Calculations on an In atom (bonded to 6 O; 3.59 Å from the defect) at interstitial H (charge -1; as H on metal; nearest metals Ga at 1.7 Å, In at 2.0 Å, Ga at 2.6 Å, In at 3.6 Å and Ga at 3.7 Å) in amorphous indium gallium oxide with an atomic In:Ga ratio of 3:1 with DFT-r2SCAN (remark: not checked against measurements; a learned potential made the glass; usually not the lowest form at this charge; without the cell's charged background, about 0.2 eV higher per unit of positive charge; with the core hole its sign may differ) yield an initial-state In 1s core-level binding energy shift relative to the In average in the defect-free film of -0.08 eV and a change in the atom's initial-state In 1s binding energy on introducing the defect of -0.12 eV. With DFT-r2SCAN, we obtain for an In atom (bonded to 5 O and 1 H; to 6 O without the defect; 2.15 Å from the defect) at an O vacancy holding one H (charge +1; as H on metal; the missing O was bonded to 3 In; nearest metals In at 2.0 Å, In at 2.3 Å, In at 2.4 Å, In at 3.1 Å and In at 3.2 Å) in amorphous indium zinc oxide with an atomic In:Zn ratio of 2:1 (remark: not checked against measurements; a learned potential made the glass; the structure isn't a minimum in HSE06; without the cell's charged background, about 0.2 eV higher per unit of positive charge; with the core hole its sign may differ) an initial-state In 1s core-level binding energy shift relative to the In average in the defect-free film of 0.39 eV and a change in the atom's initial-state In 1s binding energy on introducing the defect of 0.48 eV. With DFT-r2SCAN, we obtain for an In atom (neighbours O at 2.05, 2.08, 2.09, 2.13 and 2.61 Å; nearest metal Ga at 3.18 Å; 2.47 Å from the defect) at an O vacancy (charge +2; the missing O was bonded to 2 In, 1 Ga and 1 Zn; nearest metals In at 2.5 Å, Zn at 2.5 Å, In at 2.6 Å, Ga at 3.1 Å and Ga at 3.1 Å) in In-Ga-Zn oxide (amorphous, 3:2:1 metal atomic ratio) (remark: not checked against measurements; a learned potential made the glass; without the cell's charged background, about 0.2 eV higher per unit of positive charge; with the core hole its sign may differ) an initial-state In 1s core-level binding energy shift relative to the In average in the defect-free film of 0.30 eV and a change in the atom's initial-state In 1s binding energy on introducing the defect of 0.53 eV. With DFT-r2SCAN, we obtain for an In atom (bonded to 6 O; to 5 O without the defect; 3.60 Å from the defect) at interstitial H (charge -1; as H on metal; nearest metals Ga at 1.7 Å, In at 2.2 Å, In at 2.8 Å, Ga at 2.9 Å and Ga at 3.1 Å) in amorphous indium gallium oxide with an atomic In:Ga ratio of 2:1 (remark: not checked against measurements; a learned potential made the glass; the structure isn't a minimum in HSE06; usually not the lowest form at this charge; without the cell's charged background, about 0.2 eV higher per unit of positive charge; with the core hole its sign may differ) an initial-state In 1s core-level binding energy shift relative to the In average in the defect-free film of -0.27 eV and a change in the atom's initial-state In 1s binding energy on introducing the defect of -0.03 eV. Calculations on an In atom (neighbours O at 2.13, 2.17, 2.20, 2.34 and 2.42 Å; H at 1.80 Å; nearest metal In at 3.23 Å; 1.8 Å from the defect) at an O vacancy holding two H (charge 0; as two H on metals; the missing O was bonded to 3 In; nearest metals In at 2.0 Å, In at 2.3 Å, In at 2.5 Å, Zn at 2.9 Å and In at 3.4 Å) in amorphous indium zinc oxide with an atomic In:Zn ratio of 5:1 with DFT-r2SCAN (remark: not checked against measurements; a learned potential made the glass; with the core hole its sign may differ) yield an initial-state In 1s core-level binding energy shift relative to the In average in the defect-free film of 0.32 eV and a change in the atom's initial-state In 1s binding energy on introducing the defect of 0.37 eV. With DFT-r2SCAN, we obtain for an In atom (bonded to 4 O and 1 H; to 5 O without the defect; 1.83 Å from the defect) at an O vacancy holding two H (charge 0; as two H on metals; the missing O was bonded to 4 In; nearest metals In at 2.1 Å, In at 2.2 Å, In at 2.4 Å, In at 2.6 Å and In at 3.8 Å) in amorphous In-Ga-Zn oxide (In:Ga:Zn = 3:1:1) (remark: not checked against measurements; a learned potential made the glass; the structure isn't a minimum in HSE06; with the core hole its sign may differ) an initial-state In 1s core-level binding energy shift relative to the In average in the defect-free film of 0.32 eV and a change in the atom's initial-state In 1s binding energy on introducing the defect of 0.00 eV. Calculations on an In atom (bonded to 5 O and 1 H; to 6 O without the defect; 2.17 Å from the defect) at interstitial H (charge -1; as H on metal; nearest metals Zn at 1.7 Å, Ga at 2.0 Å, In at 2.2 Å, In at 2.3 Å and Zn at 2.9 Å) in In-Ga-Zn oxide (amorphous, 2:3:1 metal atomic ratio) with DFT-r2SCAN (remark: not checked against measurements; a learned potential made the glass; usually not the lowest form at this charge; without the cell's charged background, about 0.2 eV higher per unit of positive charge; with the core hole its sign may differ) yield an initial-state In 1s core-level binding energy shift relative to the In average in the defect-free film of 0.28 eV and a change in the atom's initial-state In 1s binding energy on introducing the defect of 0.26 eV. With DFT-r2SCAN, we obtain for an In atom (bonded to 5 O; 3.56 Å from the defect) at interstitial H (charge +1; as a hydroxyl; nearest metals In at 2.6 Å, In at 2.6 Å, In at 3.0 Å, In at 3.4 Å and In at 3.4 Å) in amorphous In-Ga oxide (In:Ga = 1:1) (remark: not checked against measurements; a learned potential made the glass; without the cell's charged background, about 0.2 eV higher per unit of positive charge; with the core hole its sign may differ) an initial-state In 1s core-level binding energy shift relative to the In average in the defect-free film of -0.64 eV and a change in the atom's initial-state In 1s binding energy on introducing the defect of 0.03 eV.